- Sr6PdAg [P-31c]: DFT-r2SCAN mean Bader basin volume (Sr) 38.1 Å³, mean Bader basin volume (Pd) 65.8 Å³, mean Bader basin volume (Ag) 69.1 Å³